Computed values

Compound, Symmetry, Case, Functional, Result
TlPdF5, "P212121, no. 19", (100) facet, r2SCAN, VBM depth below vacuum 7.61 eV
BaPt5, P6/mmm, (11-20) surface, r2SCAN, workfunction 4.23 eV
Ti2Fe2Ir2ZnSi, "P-4m2, no. 115", -, r2SCAN, magnetic moment per atom 0.00 μB per atom
LiGa3Sb2S2, "P-4m2, no. 115", -, TASK, computed TASK band gap indirectness (E_dir − E_g) 0.00 eV
LiCuSb, "P-6m2, no. 187", (10-13) facet, r2SCAN, surface energy σ 0.61 J m⁻²
Pb4Hf3TiO12, "Pc, no. 7", -, "r²SCAN with the gap of HSE06, with independent particles", highest principal refractive index n_max (532 nm) 2.44
Ga3AlGeTe4, "P1, no. 1", -, r²SCANh, computed min. direct gap 2.10 eV; computed band gap in the presence of spin-orbit coupling 1.76 eV; mass density 5.15 g/cm³; E_compound − E_competing phases 18 meV/atom
Rb2CdZn4As4, "Cmcm, no. 63", (100) facet, r2SCAN, VBM depth below vacuum 2.82 eV
KNa8V3O3S9, P21, -, HSE06, formation enthalpy -1.47 eV atom⁻¹
Na3BiSb2Se6, P-1, -, "r²SCAN, of the electrons alone, at long wavelengths", birefringence magnitude 0.812; optical refractive index 2.966
mercury sulfide, "Pnma, no. 62", "temperature: 900, bands: hse06, carriers: electrons, doping: 19", phonons at Γ and the response to a field (r²SCAN+rVV10), ε_s (AMSET input) 23.3; effective polar-optical-phonon (POP) energy 19 meV
K2HgGeTe4, "I-42m, no. 121", temperature: 300, HSE06, HSE06 κ_ph(300 K) along the crystallographic c axis from the Peierls–Boltzmann equation 1.04 W/m-K
Ag3Cu3P2S8, "P1, no. 1", (010) facet, r2SCAN, surface energy σ 0.21 J m⁻²
LuInO3, "R-3, no. 148", (01-12) facet, r2SCAN, surface energy σ 1.30 J m⁻²
Rh2WO6, "P-31m, no. 162", temperature: 300, r²SCAN+U, "lattice thermal conductivity along the c axis at room temperature (BTE, r2SCAN+U) 28.02 W/m-K"
SiSF8, "R3, no. 146", -, HSE06, computed energy band gap 7.17 eV
CsAl(CN2)2, P4122, -, r2SCAN, formation enthalpy -0.64 eV atom⁻¹
SrCaVMoO6, P21, "wavelength: 633, thickness: 10", r2SCAN, "CIELAB red–green component 35; colour coordinate b* 14; C* (CIE L*C*h) 38; total solar absorptance of a smooth, flat surface 56 %; daylight transmittance at a film thickness of 10 nm 89 %; width of the energy window where the principal components of Re ε differ in sign 0.33 eV"
ZnBe3Se4, "P3m1, no. 156", -, DD-r²SCANH with spin-orbit coupling, computed energy band gap 3.92 eV
cadmium germanium nitride, "Pna21, no. 33", temperature: 300, "Boltzmann equation in PET-MAD, on a structure that the potential relaxed and DFT didn't", "ratio of coherences' conductivity κ_C to total lattice thermal conductivity at room temperature (Boltzmann equation, machine-learned force field) 0.61 %; τ_4ph⁻¹/τ_tot⁻¹ for heat-carrying phonons at room temperature (machine-learned potential, Boltzmann equation) 4.8 %; Λ_50 at room temperature (phonon BTE, MLIP) 452.6 nm; a-axis lattice thermal conductivity at room temperature (BTE, machine-learned potential) 22.91 W/m-K; BTE-calculated LTC along the b axis at room temperature using a machine-learning force field (MLFF) 27.42 W/m-K; lattice thermal conductivity κ_L in the c direction at room temperature from the phonon BTE with a machine learning interatomic potential 26.69 W/m-K"
Rb2BaHf4Ge3O16, "Cm, no. 8", (110) facet, r2SCAN, surface energy σ 0.64 J m⁻²
GaAlTeSe, P63mc, -, TASK, computed TASK band gap indirectness (E_dir − E_g) 0.49 eV
copper antimony ditelluride, "P3m1, no. 156", -, HSEsol, formation enthalpy -0.12 eV atom⁻¹
TiTa2SbTe6, "Fmm2, no. 42", -, r²SCAN+rVV10, magnetic moment per atom 0.00 μB per atom